First-principles data

- ordered BiScSe$_{2}$Te$_{0.25}$S$_{0.75}$ (Pm), keeping the Bi$_{4}$As$_{4}$Se$_{8}$TeS$_{3}$ lattice: r2SCAN+D3(BJ) hole conductivity effective mass (directional harmonic mean) 0.373 mₑ
- IrGe4 (P3121): PBEsol mean density of states in a window of roughly ±0.4 eV centred on E$_{F}$ 0.247 states/eV per atom
- Ta4CrW3N4 (I4mm), +3% biaxial strain in the (001) plane: HISS theoretical band gap 0.00 eV
- NiPt$_{2}$Co$_{2}$ (Imm2), -2.25% equibiaxial strain in (001): EAM (force field) strain energy 10.60 meV atom⁻¹, mean in-plane stress σ$_{∥}$ (positive = tensile) -6.028 GPa
- MnLiTl$_{2}$H$_{6}$ (P$\bar{3}$m1), at p = 6 GPa: r²SCAN volume 10.6 Å³/atom
- C$_{14}$H$_{8}$N$_{2}$ (P2$_{1}$), at p = 3 GPa: r2SCAN+D3(BJ) (remark: doubtful: this method may have relaxed the cell to another structure than the given one; without LO-TO splitting) highest optical phonon frequency at Γ 3271 cm⁻¹
- HgAg$_{2}$GeSe$_{3}$Te (Cm): PET-OMat-S (machine-learned potential) bulk modulus B 41 GPa
- Au4CuIn5 (P3m1): r²SCAN mean density of states in a window of roughly ±0.2 eV centred on E$_{F}$ 0.310 states/eV per atom
- Y$_{3}$Al$_{9}$N$_{2}$ (P$\bar{3}$m1): r2SCAN+D3(BJ) theoretical band gap 0.00 eV
- In$_{6}$CoLa (P4/mmm): PET-OMat-S (machine-learned potential) (remark: without LO-TO splitting) highest optical phonon frequency at Γ 191 cm⁻¹
- LiCu$_{2}$Au (I$\bar{4}$m2): BEEF-vdW E$_{f}$ -0.20 eV/atom
- ordered Ga$_{0.25}$Al$_{0.75}$P$_{0.5}$As$_{0.5}$ (Cmm2): PBEsol E$_{f}$ -0.46 eV/atom